1. Zr2RuGe2 (space group P4/mbm), neutral H interstitial, 30-atom cell: DFT-LDA density of states within about 0.4 eV of the Fermi level 0.424 states/eV per atom
2. Pd3Au13 (space group Amm2), neutral vacant gold site (site 3 of 7), 32-atom supercell: GGA-PBEsol density of states within about 0.4 eV of the Fermi level 0.340 states/eV per atom